Calculated properties

the aqueous oxidation of the Si-Si bond of Si(OH)F2-SiH3 (a cluster model of silicon) by HO2⁻, 3 further explicit waters, etchant at 1 mol/L, multistep oxidation / LC-ωPBE-D3(BJ)/SMD//B3LYP-D4 (remark: this method missed its lab check; the change with temperature is unreliable) / log10 of the Eyring rate constant per bond (s⁻¹) at 80 °C and 1 M etchant 6.2
the aqueous cleavage of the Ge-O bond of GeH3-OH by F⁻, 3 further explicit waters, etchant at 1 mol/L, associative path / DLPNO-CCSD(T)/CBS//B3LYP-D4 plus ωB97M-V/SMD solvation (remark: this method missed its lab check; the change with temperature is unreliable; rough, as its top isn't a saddle) / log10 of the Eyring rate constant per bond (s⁻¹) at 80 °C and 1 M etchant -1.8
Si–O bond cleavage by HCl in the low-k organosilicate cluster model Si(OSiH3)2(CH3)-OSiH3 in aqueous solution, direct mechanism with no adduct intermediate, 3 additional explicit waters, preformed etchant complex at 1 mol/L / PBE0-D3(BJ)/SMD//B3LYP-D4 (remark: this method missed its lab check; the change with temperature is unreliable) / log10 of the Eyring rate constant per bond (s⁻¹) at 80 °C and 1 M preassociated etchant -3.0
the aqueous cleavage of the Si-O bond of Si(OSiH3)2(OCH3)-OSiH3 (a cluster model of SiO2) by HF with H3O⁺, 3 further explicit waters, etchant at 1 mol/L, its parts already together, associative path / LC-ωPBE-D3(BJ)/SMD//B3LYP-D4 (remark: this method missed its lab check; the change with temperature is unreliable) / log10 of the Eyring rate constant per bond (s⁻¹) at 80 °C and 1 M preassociated etchant 1.3